Relaxed structures from a DFT study of these cases:
- an N vacancy with added H near the interface of Si3N4 on the polar faces of GaN
- an N vacancy near the interface of Si3N4 on the polar faces of GaN

They can include metastable forms and reference structures, such as a clean host or a free molecule. Learned potentials proposed many of the starting structures, and made any amorphous part.

A periodic cell (Ga75H21N145Si50, charge -2, net moment 1 μB), relaxed in r2SCAN:
291
Lattice="11.4786 0 0 -0.4415 11.4701 0 -0.2932 -0.2245 23.9293" pbc="T T T"
H 7.207 10.301 0.018
N 10.155 1.213 0.435
N 0.028 6.616 0.539
N 9.175 4.392 0.679
N 1.668 0.412 0.83
N 6.974 1.952 0.787
N 3.824 2.698 0.839
N 0.753 3.549 0.833
N 6.121 4.965 0.769
N 2.146 8.843 0.838
N 10.519 9.618 0.786
N 4.288 11.073 0.778
N 3.042 5.761 0.862
N 8.285 7.341 0.918
N 5.239 8.062 0.889
N 7.396 10.39 1.006
Ga 8.722 2.479 1.257
Ga 9.214 10.959 1.326
Ga 0.386 1.659 1.365
Ga 5.676 3.154 1.418
Ga 10.938 4.857 1.427
Ga 4.734 6.246 1.426
Ga 1.769 7.014 1.381
Ga 10.119 7.821 1.353
Ga 0.817 10.168 1.4
Ga 6.512 0.264 1.457
Ga 3.349 0.884 1.46
Ga 2.567 4.072 1.474
Ga 7.837 5.544 1.464
Ga 3.894 9.323 1.5
Ga 6.976 8.599 1.552
N 0.331 1.723 3.339
N 8.764 2.495 3.271
N 10.944 4.813 3.345
N 10.076 7.826 3.312
N 9.188 10.919 3.305
N 6.497 0.185 3.402
N 3.434 0.931 3.408
N 5.62 3.244 3.371
N 2.541 3.988 3.412
N 7.846 5.532 3.378
N 4.785 6.302 3.391
N 1.666 7.076 3.36
N 3.875 9.348 3.417
N 0.779 10.105 3.37
N 6.966 8.596 3.451
Ga 1.644 0.426 4.013
Ga 10.06 1.226 3.99
Ga 6.984 1.984 3.97
Ga 3.867 2.715 4.039
Ga 0.774 3.49 4.014
Ga 9.185 4.254 3.997
Ga 6.074 5.013 4.029
Ga 2.993 5.791 4.001
Ga -0.081 6.584 4.027
Ga 8.316 7.32 4.014
Ga 2.086 8.849 4.044
Ga 10.495 9.623 3.998
Ga 7.418 10.408 4.01
Ga 5.2 8.07 4.069
Ga 4.306 11.143 4.062
N 10.056 1.217 5.947
N 6.969 1.977 5.933
N 9.185 4.268 5.947
N 8.288 7.319 5.943
N 1.634 0.42 5.986
N 3.857 2.719 5.987
N 0.775 3.489 5.968
N 6.074 5.015 5.967
N 2.982 5.789 5.96
N -0.1 6.566 5.969
N 5.191 8.083 6.002
N 2.084 8.865 5.993
N 10.473 9.609 5.96
N 7.393 10.391 5.954
N 4.29 11.147 5.998
Ga 6.507 0.199 6.595
Ga 3.39 0.942 6.644
Ga 0.339 1.711 6.645
Ga 8.726 2.484 6.59
Ga 5.629 3.226 6.6
Ga 2.539 4.006 6.62
Ga 10.954 4.778 6.616
Ga 7.845 5.542 6.58
Ga 4.746 6.287 6.609
Ga 1.672 7.073 6.619
Ga 10.033 7.824 6.621
Ga 6.976 8.598 6.603
Ga 3.854 9.36 6.626
Ga 9.156 10.905 6.586
Ga 0.74 10.117 6.681
N 6.469 0.209 8.54
N 8.717 2.498 8.543
N 5.608 3.22 8.548
N 7.831 5.54 8.508
N 4.751 6.28 8.549
N 6.972 8.601 8.548
N 9.114 10.931 8.512
N 3.364 0.942 8.598
N 0.348 1.709 8.62
N 2.539 4.005 8.576
N 10.977 4.791 8.568
N 1.687 7.082 8.555
N 9.997 7.797 8.555
N 3.854 9.355 8.56
N 0.691 10.088 8.678
Ga 9.184 4.301 9.123
Ga 5.2 8.074 9.149
Ga 10.038 1.21 9.18
Ga 6.95 1.976 9.187
Ga 3.845 2.725 9.232
Ga 6.085 4.997 9.155
Ga 2.983 5.789 9.212
Ga -0.087 6.619 9.194
Ga 7.357 10.41 9.174
Ga 4.261 11.142 9.19
Ga 1.629 0.391 9.34
Ga 0.796 3.498 9.27
Ga 8.256 7.303 9.313
Ga 2.102 8.85 9.272
Ga 10.318 9.59 9.258
N 9.209 4.39 11.046
N 9.501 9.355 10.993
N 10.015 1.227 11.126
N 6.147 4.98 11.098
N -0.002 6.722 11.108
N 5.331 8.029 11.075
N 7.179 10.468 11.108
N 4.198 11.123 11.128
N 6.969 1.995 11.158
N 3.876 2.75 11.191
N 3.043 5.772 11.158
N 2.314 8.8 11.197
N 1.676 0.396 11.328
N 0.801 3.527 11.268
Ga 10.973 4.954 11.646
Ga 7.888 5.76 11.592
Ga 7.17 8.571 11.578
Ga 6.358 0.224 11.724
Ga 8.756 2.603 11.676
Ga 4.833 6.254 11.694
Ga 5.652 3.245 11.772
Ga 1.766 7.054 11.834
Ga 4.048 9.281 11.753
Ga 8.911 10.998 11.756
Ga 3.435 0.972 11.891
Ga 0.3 1.682 11.875
Ga 2.59 4.044 11.934
Ga 10.748 8.445 12.018
Ga 1.063 10.014 12.179
H 0.13 1.549 13.417
H 3.826 1.173 13.485
N 8.957 2.967 13.53
N 8.17 5.827 13.538
N 7.092 8.293 13.514
N 6.068 -0.007 13.565
N 10.856 5.206 13.593
N 5.079 6.094 13.597
N 10.114 7.838 13.695
N 2.976 4.285 13.814
N 1.49 7.144 13.781
N 4.176 8.654 13.756
N 8.995 0.007 13.901
N 5.59 3.146 13.866
H 0.037 4.519 13.98
Si 9.193 4.594 14.029
H 6.568 3.378 14.072
Si 8.504 7.449 14.101
H 4.369 9.601 14.119
N 1.847 9.856 14.095
Si 5.602 7.602 14.155
Si -0.129 6.824 14.298
H 0.481 2.654 14.446
Si 4.59 4.656 14.35
H 9.314 10.959 14.38
Si 2.514 8.323 14.522
Si 5.56 1.333 14.567
Si 6.949 11.191 14.606
Si 8.835 1.719 14.681
N 0.588 3.38 15.163
N 7.252 1.388 15.26
Si 2.209 3.894 15.278
Si 1.003 10.582 15.297
N 1.559 0.801 15.516
N 9.231 4.341 15.707
N 10.753 10.603 15.665
N 8.524 7.859 15.838
N 4.677 0.449 15.94
N 10.111 1.82 15.878
N 3.408 2.727 15.857
N 5.773 7.638 15.884
N 6.623 10.173 15.92
N -0.333 6.761 16.043
Si 10.627 3.447 16.149
N 4.741 4.83 16.088
Si -0.082 0.779 16.243
N 2.881 7.991 16.212
Si 3.051 1.169 16.297
H 9.086 5.129 16.323
N 1.984 5.227 16.425
Si 7.099 8.589 16.428
Si 9.85 7.573 16.89
Si 4.462 7.901 16.906
Si 5.306 10.852 16.92
Si 4.578 3.337 16.983
N 1.357 10.024 16.953
H 6.447 2.042 17.051
Si 3.488 5.389 17.208
Si 0.529 5.72 17.172
Si -0.31 10.184 17.299
N 4.314 9.549 17.546
N 11.076 4.184 17.605
Si 2.578 9.131 17.621
N 5.739 2.358 17.722
H 6.842 6.031 17.825
N 2.611 1.352 17.938
N 10.351 8.9 17.939
N -0.132 0.306 17.979
N 9.425 6.427 18.086
N 4.142 6.674 18.114
N 7.129 8.757 18.148
N 6.892 0.112 18.176
N 3.541 3.994 18.206
H 2.055 0.614 18.343
H 8.765 2.114 18.61
N 0.637 6.717 18.609
Si 7.954 5.979 18.785
Si 2.702 2.729 18.938
Si 7.405 10.349 18.881
Si 10.073 3.865 19.043
Si 5.949 1.265 19.15
N 9.65 2.184 19.108
N 8.37 4.412 19.332
Si 10.387 0.671 19.401
Si 10.59 6.493 19.377
N 2.155 8.816 19.352
N 9.011 10.653 19.498
Si 10.142 9.278 19.637
Si 6.532 8.115 19.715
Si 4.314 6.259 19.836
N 5.003 -0.074 19.949
N 1.321 3.016 19.958
Si 1.636 7.244 19.958
N 3.833 2.29 20.127
N 10.941 4.951 20.072
N 5.455 4.883 20.18
N 7.523 6.846 20.238
N 2.601 5.842 20.281
N 9.924 7.756 20.319
N 4.929 7.91 20.283
N 6.664 9.743 20.314
N 6.423 2.46 20.374
Si 7.132 4.03 20.439
N 2.167 0.302 20.504
Si 1.138 4.633 20.617
N 0.004 9.872 20.588
Si 1.748 10.045 20.58
Si 3.799 0.728 20.794
Si 4.918 3.349 20.767
Si 4.806 9.725 20.805
Si 1.148 1.581 21.044
N 11.009 0.925 21.11
H -0.356 10.69 21.098
Si 8.715 7.356 21.469
H 0.19 8.212 21.526
N 0.727 7.346 21.568
N 3.162 9.862 21.674
Si 7.28 10.083 21.918
N 8.378 0.271 22.13
N 7.371 4.293 22.176
N 0.782 4.809 22.322
N 8.221 8.731 22.312
N 4.525 3.62 22.418
N 9.559 6.008 22.354
N 5.548 10.141 22.402
H 7.581 0.811 22.487
N 4.091 0.925 22.472
Si 9.825 1.234 22.501
N 1.683 2.285 22.529
N 10.127 3.017 22.511
H 5.5 6.102 22.566
Si -0.151 6.221 22.659
Si 8.975 4.379 22.84
Si 0.382 3.33 23.043
Si 5.791 4.707 22.953
Si 4.062 10.813 22.964
Si 3.431 2.388 23.05
H 1.905 8.615 23.745
H 10.158 9.383 23.694
H 7.94 7.264 23.836
H 4.975 7.886 23.798

A periodic cell (Ga75H22N145Si50, charge -2), relaxed in r2SCAN:
292
Lattice="11.4786 0 0 -0.4415 11.4701 0 -0.2932 -0.2245 23.9293" pbc="T T T"
H 7.229 10.291 0.011
N 10.164 1.218 0.437
N 0.035 6.613 0.54
N 9.182 4.388 0.676
N 1.688 0.412 0.816
N 6.992 1.946 0.781
N 3.84 2.696 0.842
N 0.766 3.547 0.832
N 6.134 4.96 0.766
N 3.064 5.753 0.843
N 2.171 8.839 0.816
N 10.54 9.618 0.769
N 4.299 11.077 0.782
N 8.301 7.335 0.912
N 5.258 8.059 0.88
N 7.415 10.388 0.998
Ga 8.735 2.479 1.257
Ga 10.134 7.823 1.342
Ga 9.231 10.953 1.313
Ga 0.409 1.655 1.361
Ga 5.694 3.149 1.417
Ga 10.949 4.848 1.415
Ga 4.752 6.242 1.421
Ga 1.795 7.01 1.357
Ga 0.845 10.165 1.381
Ga 6.528 0.257 1.454
Ga 3.365 0.883 1.465
Ga 2.587 4.07 1.471
Ga 7.847 5.54 1.459
Ga 6.994 8.596 1.543
Ga 3.916 9.32 1.495
N 0.36 1.704 3.329
N 8.795 2.474 3.258
N 10.97 4.788 3.32
N 1.711 7.064 3.328
N 10.11 7.813 3.289
N 0.818 10.094 3.344
N 9.217 10.91 3.282
N 6.529 0.17 3.395
N 3.465 0.918 3.407
N 5.652 3.229 3.368
N 2.573 3.974 3.402
N 7.875 5.513 3.365
N 4.821 6.289 3.379
N 6.998 8.586 3.436
N 3.911 9.336 3.408
Ga 1.676 0.41 4.017
Ga 10.092 1.207 3.995
Ga 7.013 1.966 3.974
Ga 3.899 2.702 4.043
Ga 0.808 3.47 4.006
Ga 9.213 4.236 3.987
Ga 6.106 4.999 4.032
Ga 3.032 5.777 3.993
Ga -0.034 6.558 3.982
Ga 8.343 7.303 3.995
Ga 2.121 8.836 4.032
Ga 10.532 9.618 3.968
Ga 7.452 10.394 4.01
Ga 5.235 8.057 4.069
Ga 4.341 11.129 4.067
N 10.093 1.189 5.942
N 7.008 1.95 5.927
N 0.821 3.452 5.948
N 9.22 4.235 5.921
N 3.039 5.76 5.939
N -0.025 6.507 5.894
N 8.332 7.297 5.907
N 10.519 9.602 5.906
N 7.444 10.373 5.945
N 1.674 0.397 5.98
N 3.898 2.697 5.984
N 6.123 4.993 5.961
N 5.237 8.063 5.991
N 2.127 8.845 5.971
N 4.337 11.126 5.997
Ga 10.118 7.786 6.508
Ga 6.558 0.169 6.616
Ga 3.432 0.917 6.647
Ga 8.765 2.456 6.601
Ga 5.673 3.205 6.606
Ga 2.578 3.986 6.621
Ga 10.993 4.739 6.589
Ga 7.899 5.526 6.584
Ga 4.795 6.267 6.613
Ga 1.725 7.042 6.591
Ga 7.031 8.577 6.614
Ga 3.899 9.334 6.631
Ga 9.206 10.873 6.606
Ga 0.374 1.683 6.655
Ga 0.776 10.087 6.676
N 10.166 7.715 8.366
N 8.754 2.451 8.54
N 5.652 3.194 8.545
N 11.013 4.711 8.516
N 7.901 5.521 8.503
N 4.81 6.256 8.543
N 1.77 7.045 8.505
N 7.046 8.575 8.539
N 9.192 10.879 8.534
N 6.533 0.168 8.555
N 3.408 0.909 8.594
N 0.38 1.669 8.618
N 2.579 3.982 8.571
N 3.907 9.325 8.558
N 0.728 10.048 8.659
Ga 9.23 4.257 9.125
Ga -0.005 6.538 9.147
Ga 5.284 8.051 9.148
Ga 10.069 1.165 9.23
Ga 6.989 1.944 9.203
Ga 3.881 2.701 9.227
Ga 6.146 4.981 9.155
Ga 3.039 5.771 9.223
Ga 2.137 8.807 9.244
Ga 10.333 9.437 9.245
Ga 7.446 10.371 9.246
Ga 4.316 11.111 9.193
Ga 1.658 0.35 9.326
Ga 0.833 3.461 9.274
Ga 8.461 7.329 9.283
N 9.139 8.55 10.657
N 0.111 6.516 10.996
N 9.213 4.355 11.054
N 6.158 4.938 11.098
N 5.389 8.042 11.078
N 4.242 11.103 11.134
N 10.019 1.253 11.159
N 6.971 1.984 11.168
N 3.875 2.721 11.186
N 3.104 5.778 11.167
N 2.31 8.776 11.173
N 7.297 10.514 11.168
N 1.694 0.362 11.313
N 0.836 3.462 11.27
Ga 7.917 5.828 11.428
Ga 10.99 4.895 11.609
Ga 7.266 8.598 11.58
Ga 8.751 2.596 11.702
Ga 4.894 6.255 11.681
Ga 4.053 9.252 11.718
Ga 6.413 0.203 11.751
Ga 5.647 3.225 11.756
Ga 1.711 7.031 11.789
Ga 3.45 0.943 11.854
Ga 0.314 1.65 11.878
Ga 2.602 4.051 11.908
Ga 10.322 9.043 12.119
Ga 1.027 9.966 12.062
Ga 9.004 11.041 12.053
H 0.162 1.539 13.428
H 3.849 1.203 13.503
N 6.029 0.032 13.592
N 8.865 2.997 13.581
N 10.776 5.244 13.573
N 8.12 5.865 13.646
N 5.168 6.091 13.615
N 10.053 7.878 13.641
N 7.047 8.328 13.554
N 4.118 8.663 13.749
N 5.536 3.171 13.844
N 2.957 4.324 13.807
H 7.126 5.67 13.823
N 1.448 7.151 13.75
H -0.04 4.572 13.993
N 8.896 0.147 14.095
H 6.52 3.34 14.073
Si 9.188 4.592 14.065
Si 8.477 7.582 14.143
H 4.311 9.616 14.097
N 1.732 9.855 14.057
Si -0.18 6.878 14.226
Si 5.558 7.655 14.168
Si 4.566 4.67 14.345
H 0.434 2.686 14.434
Si 5.42 1.359 14.549
Si 2.443 8.341 14.499
H 9.223 11.073 14.514
Si 6.86 11.289 14.693
Si 8.721 1.798 14.796
N 0.547 3.421 15.144
N 7.106 1.481 15.338
Si 2.176 3.924 15.26
Si 0.931 10.608 15.277
N 1.491 0.826 15.527
N 9.214 4.372 15.743
N 10.688 10.633 15.691
N 3.359 2.737 15.853
N 5.729 7.668 15.9
N 8.495 7.941 15.866
N 4.583 0.44 15.954
N 10.057 1.874 15.951
N -0.373 6.807 16.008
N 6.542 10.211 15.953
N 4.71 4.834 16.09
Si 10.617 3.481 16.173
N 2.835 8.027 16.2
Si -0.143 0.807 16.265
Si 2.982 1.182 16.31
H 9.096 5.177 16.344
N 1.958 5.259 16.409
Si 7.045 8.637 16.445
Si 9.83 7.617 16.892
Si 4.409 7.926 16.909
N 1.315 10.055 16.941
Si 5.228 10.874 16.943
H 6.369 2.034 17.033
Si 4.531 3.341 16.983
Si 0.505 5.771 17.145
Si 3.456 5.402 17.204
Si -0.341 10.214 17.313
N 11.073 4.226 17.616
Si 2.527 9.156 17.615
N 4.261 9.561 17.576
N 5.679 2.356 17.729
H 6.815 6.057 17.83
N -0.161 0.329 18.007
N 2.552 1.377 17.952
N 10.331 8.928 17.96
N 9.401 6.458 18.079
N 4.098 6.691 18.111
N 6.857 0.129 18.191
N 3.497 4.011 18.206
N 7.097 8.779 18.162
H 1.978 0.65 18.35
H 8.758 2.144 18.63
N 0.613 6.749 18.596
Si 7.933 6.004 18.783
Si 2.663 2.75 18.947
Si 7.373 10.37 18.891
Si 10.063 3.893 19.049
N 9.636 2.213 19.14
Si 5.921 1.282 19.151
N 8.353 4.436 19.327
Si 10.359 0.69 19.423
Si 10.569 6.52 19.367
N 2.115 8.84 19.356
N 8.98 10.674 19.521
Si 6.506 8.132 19.721
Si 10.118 9.302 19.654
Si 4.285 6.277 19.83
N 4.975 -0.057 19.956
N 1.284 3.033 19.972
Si 1.608 7.265 19.953
N 3.794 2.314 20.142
N 10.922 4.985 20.079
N 5.431 4.903 20.178
N 7.502 6.864 20.243
N 2.57 5.859 20.281
N 9.904 7.772 20.323
N 4.902 7.923 20.286
N 6.638 9.758 20.324
N 6.397 2.481 20.37
Si 7.113 4.047 20.432
N 2.143 0.315 20.517
Si 1.116 4.655 20.617
N -0.024 9.887 20.618
Si 1.722 10.06 20.593
Si 3.774 0.748 20.798
Si 4.895 3.369 20.763
Si 4.782 9.741 20.808
N 10.99 0.933 21.139
Si 1.13 1.596 21.057
H -0.38 10.705 21.128
Si 8.697 7.37 21.47
H 0.168 8.227 21.535
N 0.706 7.362 21.574
N 3.14 9.871 21.685
Si 7.26 10.095 21.921
N 8.362 0.285 22.15
N 7.367 4.299 22.171
N 0.77 4.823 22.324
N 8.206 8.745 22.317
N 4.52 3.631 22.422
N 9.545 6.022 22.363
N 5.531 10.148 22.408
H 7.569 0.815 22.533
N 4.081 0.934 22.475
Si 9.806 1.253 22.506
N 1.681 2.297 22.537
N 10.125 3.028 22.517
H 5.503 6.11 22.574
Si -0.164 6.23 22.656
Si 8.971 4.388 22.837
Si 0.385 3.343 23.045
Si 5.791 4.711 22.952
Si 4.05 10.822 22.966
Si 3.431 2.397 23.053
H 1.94 8.617 23.724
H 10.175 9.382 23.677
H 7.954 7.252 23.831
H 4.992 7.883 23.79

A periodic cell (Ga75H22N145Si50, charge -2), relaxed in r2SCAN:
292
Lattice="11.4786 0 0 -0.4415 11.4701 0 -0.2932 -0.2245 23.9293" pbc="T T T"
H 7.228 10.296 0.012
N 10.165 1.218 0.438
N 0.036 6.612 0.541
N 9.183 4.388 0.676
N 1.69 0.413 0.816
N 6.993 1.947 0.782
N 3.842 2.695 0.843
N 0.768 3.547 0.833
N 6.136 4.96 0.766
N 3.067 5.751 0.843
N 2.173 8.839 0.815
N 10.541 9.619 0.768
N 4.301 11.077 0.784
N 8.302 7.335 0.912
N 5.26 8.059 0.881
N 7.415 10.389 0.998
Ga 8.735 2.479 1.259
Ga 10.135 7.823 1.34
Ga 9.232 10.953 1.313
Ga 0.41 1.655 1.362
Ga 5.696 3.149 1.419
Ga 10.95 4.847 1.414
Ga 4.754 6.241 1.422
Ga 1.798 7.01 1.355
Ga 0.846 10.165 1.38
Ga 6.53 0.258 1.456
Ga 3.367 0.883 1.466
Ga 2.588 4.069 1.472
Ga 7.848 5.54 1.459
Ga 6.995 8.597 1.542
Ga 3.918 9.32 1.496
N 0.361 1.704 3.33
N 8.796 2.475 3.261
N 10.97 4.786 3.319
N 1.714 7.065 3.325
N 10.112 7.813 3.288
N 0.82 10.095 3.342
N 9.217 10.912 3.281
N 6.531 0.172 3.397
N 3.467 0.918 3.409
N 5.654 3.229 3.37
N 2.574 3.973 3.403
N 7.877 5.513 3.364
N 4.824 6.288 3.38
N 6.999 8.587 3.436
N 3.913 9.337 3.409
Ga 1.678 0.411 4.018
Ga 10.093 1.209 3.997
Ga 7.014 1.967 3.979
Ga 3.901 2.702 4.046
Ga 0.809 3.47 4.007
Ga 9.213 4.237 3.989
Ga 6.109 4.999 4.034
Ga 3.034 5.776 3.992
Ga -0.03 6.555 3.975
Ga 8.343 7.303 3.993
Ga 2.122 8.836 4.029
Ga 10.534 9.621 3.963
Ga 7.452 10.395 4.011
Ga 5.236 8.057 4.069
Ga 4.343 11.13 4.069
N 10.092 1.192 5.944
N 7.01 1.951 5.933
N 0.82 3.451 5.949
N 9.219 4.238 5.924
N 3.04 5.758 5.937
N -0.019 6.502 5.884
N 8.332 7.299 5.904
N 10.521 9.608 5.901
N 7.444 10.373 5.947
N 1.677 0.398 5.982
N 3.901 2.697 5.987
N 6.127 4.993 5.964
N 5.238 8.063 5.993
N 2.127 8.845 5.968
N 4.34 11.127 6
Ga 10.126 7.785 6.486
Ga 6.56 0.17 6.62
Ga 8.766 2.46 6.608
Ga 5.676 3.207 6.613
Ga 2.577 3.984 6.62
Ga 10.992 4.74 6.592
Ga 7.901 5.53 6.588
Ga 4.796 6.263 6.612
Ga 1.726 7.042 6.588
Ga 7.031 8.578 6.614
Ga 3.898 9.336 6.629
Ga 9.206 10.874 6.606
Ga 3.435 0.918 6.651
Ga 0.374 1.683 6.657
Ga 0.778 10.088 6.672
N 10.184 7.713 8.336
N 8.755 2.46 8.547
N 11.009 4.711 8.518
N 7.905 5.537 8.512
N 4.808 6.249 8.54
N 1.772 7.046 8.5
N 7.045 8.571 8.543
N 9.191 10.879 8.534
N 6.536 0.169 8.562
N 3.412 0.909 8.601
N 0.378 1.667 8.62
N 5.658 3.2 8.552
N 2.575 3.976 8.569
N 3.905 9.329 8.556
N 0.732 10.05 8.656
Ga 9.224 4.269 9.145
Ga -0.001 6.536 9.146
Ga 5.27 8.044 9.137
Ga 10.066 1.166 9.234
Ga 6.991 1.947 9.211
Ga 3.884 2.705 9.228
Ga 6.154 4.99 9.171
Ga 3.032 5.764 9.216
Ga 8.489 7.321 9.247
Ga 2.137 8.806 9.245
Ga 10.346 9.434 9.226
Ga 7.447 10.371 9.248
Ga 4.321 11.111 9.199
Ga 1.657 0.352 9.327
Ga 0.826 3.461 9.278
N 9.197 8.538 10.622
N 0.107 6.519 10.993
N 9.191 4.384 11.065
N 6.144 4.94 11.105
N 5.357 8.026 11.066
N 4.252 11.101 11.148
N 10.007 1.245 11.163
N 6.975 1.972 11.174
N 3.876 2.72 11.19
N 3.079 5.763 11.154
N 2.306 8.777 11.175
N 7.289 10.446 11.183
N 1.695 0.362 11.319
N 0.819 3.458 11.269
Ga 7.294 8.463 11.434
Ga 10.976 4.906 11.626
Ga 7.87 5.821 11.592
Ga 8.754 2.61 11.712
Ga 4.859 6.243 11.668
Ga 4.05 9.248 11.718
Ga 6.433 0.185 11.762
Ga 3.454 0.944 11.829
Ga 5.653 3.224 11.764
Ga 1.706 7.029 11.788
Ga 0.304 1.649 11.883
Ga 2.584 4.042 11.91
Ga 10.324 9.033 12.134
Ga 1.024 9.964 12.072
Ga 8.994 11.026 12.055
H 0.161 1.525 13.431
H 3.904 1.225 13.529
N 7.037 8.29 13.545
N 6.064 0.047 13.613
N 8.882 3.022 13.576
N 10.802 5.24 13.582
N 8.102 5.875 13.617
N 5.056 6.099 13.595
N 10.075 7.899 13.671
H 7.024 9.284 13.75
N 5.541 3.181 13.834
N 2.948 4.286 13.804
N 1.463 7.153 13.75
N 4.127 8.674 13.762
H -0.019 4.567 13.993
Si 9.147 4.646 14.05
N 8.893 0.179 14.114
H 6.518 3.38 14.07
Si 8.516 7.451 14.147
H 4.324 9.623 14.12
N 1.738 9.862 14.063
Si -0.165 6.871 14.226
Si 5.488 7.582 14.202
Si 4.559 4.655 14.336
H 0.427 2.685 14.438
Si 5.374 1.374 14.526
Si 2.443 8.346 14.502
H 9.224 11.117 14.539
Si 7.309 -0.083 14.76
Si 8.728 1.853 14.803
N 0.551 3.408 15.158
Si 2.176 3.909 15.263
Si 0.928 10.612 15.278
N 7.105 1.541 15.371
N 1.496 0.828 15.532
N 9.211 4.383 15.731
N 10.685 10.646 15.691
N 3.374 2.726 15.854
N 5.724 7.666 15.91
N 8.488 7.923 15.856
N 6.55 10.204 15.936
N 4.583 0.426 15.955
N 10.057 1.888 15.964
N -0.365 6.807 16.011
N 4.707 4.83 16.084
Si 10.611 3.499 16.166
N 2.833 8.027 16.204
Si -0.14 0.821 16.269
Si 2.986 1.175 16.319
H 9.05 5.162 16.354
N 1.958 5.252 16.409
Si 7.053 8.625 16.456
Si 9.832 7.613 16.887
Si 4.401 7.923 16.924
N 1.309 10.053 16.942
Si 5.222 10.863 16.942
H 6.372 2.035 17.029
Si 4.54 3.34 16.984
Si 0.506 5.769 17.147
Si 3.456 5.395 17.2
Si -0.349 10.219 17.311
N 11.069 4.231 17.617
Si 2.519 9.155 17.617
N 4.26 9.556 17.583
N 5.682 2.35 17.732
H 6.815 6.058 17.833
N -0.161 0.332 18.01
N 2.552 1.374 17.958
N 10.323 8.93 17.954
N 9.401 6.461 18.081
N 4.096 6.683 18.114
N 6.854 0.118 18.184
N 3.5 4.007 18.205
N 7.097 8.776 18.165
H 1.962 0.656 18.349
H 8.77 2.144 18.612
N 0.614 6.75 18.598
Si 7.935 6.003 18.784
Si 2.665 2.749 18.949
Si 7.374 10.367 18.893
Si 10.064 3.893 19.049
Si 5.923 1.279 19.148
N 9.635 2.214 19.145
N 8.354 4.436 19.326
Si 10.359 0.692 19.426
Si 10.57 6.519 19.366
N 2.116 8.84 19.358
N 8.979 10.674 19.521
Si 6.506 8.128 19.727
Si 10.118 9.3 19.651
Si 4.284 6.271 19.832
N 4.977 -0.059 19.957
N 1.286 3.032 19.973
Si 1.609 7.264 19.956
N 3.795 2.313 20.145
N 10.922 4.985 20.08
N 5.432 4.9 20.179
N 7.504 6.862 20.246
N 2.571 5.857 20.284
N 9.906 7.772 20.323
N 4.902 7.919 20.287
N 6.638 9.756 20.325
N 6.4 2.476 20.37
Si 7.116 4.042 20.431
N 2.144 0.314 20.52
Si 1.116 4.654 20.618
N -0.024 9.887 20.615
Si 1.722 10.059 20.594
Si 3.776 0.746 20.799
Si 4.898 3.365 20.765
Si 4.782 9.739 20.809
N 10.991 0.933 21.141
Si 1.132 1.596 21.058
H -0.381 10.705 21.124
Si 8.7 7.37 21.47
H 0.168 8.227 21.536
N 0.707 7.362 21.577
N 3.141 9.87 21.686
Si 7.262 10.094 21.922
N 8.363 0.284 22.151
N 7.369 4.297 22.171
N 0.771 4.822 22.325
N 8.207 8.744 22.317
N 4.523 3.629 22.423
N 9.546 6.021 22.364
N 5.532 10.146 22.409
H 7.57 0.814 22.532
N 4.083 0.932 22.476
Si 9.807 1.252 22.507
N 1.683 2.297 22.538
N 10.127 3.028 22.517
H 5.506 6.108 22.574
Si -0.163 6.23 22.657
Si 8.972 4.387 22.837
Si 0.386 3.343 23.046
Si 5.794 4.709 22.952
Si 4.051 10.821 22.967
Si 3.433 2.396 23.054
H 1.943 8.618 23.723
H 10.175 9.383 23.677
H 7.954 7.253 23.831
H 4.993 7.882 23.79
